Simulation summary

According to PET-OMAD-S (machine-learned potential), LiAu2 in P-3m1 has a lowest optical phonon frequency at Γ (imaginary shown as negative) of 18.00 1/cm.

At the GLLB-SC level, PbSnO2 in P4mm (uniaxially strained by +2% along [001], zero transverse strain) shows an effective mass of electrons of 0.32 m_0.

According to DFT-PBEsol, ZrSiGe2 in P-4m2 (remark: without LO-TO splitting) has an ω_max(Γ) of 325 1/cm.

At the DFT-r2SCAN level, a two-dimensional (2D) nanosheet of ruthenium tribromide shows a total magnetic moment per atom of 0.25 μ_B/atom.

According to DFT-r2SCAN, half-Heusler titanium cobalt antimonide (+1.2% strain applied along the [110] axis) has a lowest optical phonon frequency at Γ (imaginary shown as negative) of 231.8 1/cm, an average high-frequency dielectric constant of 18.52 and a n∞ (orientational average) of 4.303.

According to DFT-PBEsol, Fe3CoPdCu in Amm2 has a density of states N(E) averaged over approximately EF ± 0.2 eV of 0.657 states/eV per atom, a spin polarization around the Fermi energy of -57.09 % and a largest on-site spin moment of 2.775 μ_B.

According to vdW-DF-cx, Sr2RuSnO6 in P4/mmm (remark: doubtful) has a formation enthalpy of -2.26 eV/atom.

At the r2SCAN+D3(BJ) level, thorium titanate in C2/m shows an average high-frequency dielectric constant of 5.052 and a n∞ (orientational average) of 2.248.

At the DFT-PBE level, VPtS4 in P2/m (under 1 GPa) shows a density of states N(E) averaged over approximately EF ± 0.2 eV of 0.419 states/eV per atom, a spin polarization around the Fermi energy of 74.66 % and a largest on-site spin moment of 1.116 μ_B.

According to LAK, Ti2HfMoSi4 in Pmm2 has a density of states N(E) averaged over approximately EF ± 0.2 eV of 0.526 states/eV per atom.

At the DFT-PBEsol level, Mn2InB2 in Cmmm (sheared by +3.6% between the [001] and [100] axes) shows a density of states N(E) averaged over approximately EF ± 0.2 eV of 0.725 states/eV per atom, an energy relative to the unstrained structure of 5.263 meV per atom and a shear stress σs of 4.623 GPa.

At the DFT-PBE level, TiSnS2Se2 in Cm (remark: doubtful: the average over energy may be far from the value at the Fermi level itself, and can even change the other way) shows a density of states N(E) averaged over approximately EF ± 0.4 eV of 0.261 states/eV per atom.